formula; space group; functional; density of states within about 0.2 eV of the Fermi energy [states/eV per atom]; spin polarisation near the Fermi level [%]; max. atomic spin moment m_s [μ_B]
ErNaTe₂; R3̄m; HSE06; 0.930; -78.18; 2.645